With DFT (r2SCAN), we obtain for Cs2 O3 Sn1 Sr1 (space group P21/m) a bulk modulus of 28 GPa. Calculations on Ba1 O6 Sr1 V2 (space group P4/mmm) with DFT (r2SCAN) yield a bulk modulus of 191 GPa. With DFT (r2SCAN), we obtain for B1 Nb1 Ni1 (space group Pnma) a bulk modulus of 271 GPa. Calculations on Ag2 Cr3 Hf4 O24 Si3 (space group R32) with DFT (r2SCAN) yield a bulk modulus of 91 GPa. Calculations on Pd4 W1 (space group I4/m) with DFT (r2SCAN) yield a bulk modulus of 231 GPa. With DFT (r2SCAN), we obtain for Fe3 Ni1 (space group P4/mmm) a bulk modulus of 186 GPa. Calculations on O3 Pd1 Zn2 (space group P42/mmc) with DFT (r2SCAN) yield a bulk modulus of 159 GPa. With r2SCAN+U, we obtain for Cu1 Hg3 O4 (space group P-4) a bulk modulus of 60 GPa.